crystal & space group & method & density of states within about 0.2 eV of the Fermi level [states/eV per atom] & spin polarisation near the Fermi level [%] & largest spin moment on one atom [μB] \\
\hline
CoPt7 & #139 & SOGGA & 1.354 & -22.15 & 2.024 \\